DFT results

r2SCAN gives hafnium gallium carbide (Hf9Ga2C6) (P-31m, no. 162) a density of 11.52 g/cm³, an energy above competing phases of 92 meV/atom, a cohesive energy of 7.25 eV/atom and a states at Fermi level of 0.28 per eV per atom.